DFT results

compound	system	theory	remark	result
a-SiO2 with 4.1 surface OH sites per nm²	band of the N-C stretch of CH2 bonded to C and N (mixed with the N-C stretch of CH3 bonded to N; 2 modes per cell) at the reacting site after the step O-H* + O-Hf(NEtMe)3* → (O)2Hf(NEtMe)2* + HNEtMe (earlier: Hf(NEtMe)4 binds at O-H and loses NEtMe as HNEtMe), simulation cell of 1.5 nm²	r²SCAN+rVV10	such values missed their lab check in r2SCAN+rVV10; one small patch, and a learned potential made the glass; the product may have lower forms	mean harmonic wavenumber weighted by IR intensity 1170 cm-1
OH-covered monoclinic HfO2(-111) (2.3 terminal OH nm⁻², 2.3 bridging OH nm⁻²)	band of the O-H stretch of hydrogen-bonded OH bonded to two Hf (one mode per cell) at the reacting site before the step OH* + MeSO3H → O3SMe* + H2O, simulation cell of 1.3 nm²	rev-vdW-DF2	such values missed their lab check in r2SCAN+rVV10	harmonic vibrational frequency 2949 cm-1